Calculated properties

| Formula | Space group | System | Method | Remark | Result |
|---|---|---|---|---|---|
| Cs3TaO2S2 | Imm2 | at p = 1.5 GPa | PET-OMAD-S (machine-learned potential) | - | volume 30.0 Å³/atom |
| MgSnPAs | Cc | - | DFT-r2SCAN | - | volume 26.3 Å³/atom |
| Na2CuAsSe4 | I-42m | - | DFT-PBEsol | - | energy of formation -0.37 eV/atom |
| AlB2-type ZrB2 | P6/mmm | +1% (10-10) biaxial strain, out-of-plane dimension fixed | DFT-HSE06 | without LO-TO splitting | top optical phonon 797 cm-1 |